The reaction Mo(CO)6 → MoC6O6(NH2)* (in which the surface's Si-N bond parts, with what it took from the surface in brackets) at a full inhibitor layer of butylamine (bound by BuNH2 → C4H11N*; 1.7 per nm²), less one molecule per cell, on amorphous Si3N4 with 4.3 NH2 and 4.3 NH per 100 Å² of surface (1.16 nm² surface unit cell) was studied in r2SCAN+rVV10 (remark: one patch of a glass that a learned potential made; the slab has a lower form), where its reacting O-Si distance at the transition state equals 2.15 Å, its reacting C-N distance at the transition state equals 1.47 Å and its reacting Si-N distance at the transition state equals 2.02 Å.
Within r2SCAN+rVV10, the reaction MoO2Cl2 → MoO2Cl2* (in which the surface's O-Si bond parts) at a full inhibitor layer of butanethiol (bound by BuSH → C4H9S* + H*; 0.7 per nm²) on dehydrated surface of amorphous SiO2 bearing strained, exposed Si centers and 1.4 free OH groups per square nanometer (1.45 nm² surface unit cell) (remark: an unconfirmed saddle; one patch of a glass that a learned potential made; the slab has a lower form) is found to have a reacting O-Si distance at the transition state (shorter of two) of 1.76 Å, a reacting O-Si distance at the transition state (longer of two) of 2.22 Å and a reacting Mo-O distance at the transition state of 2.30 Å.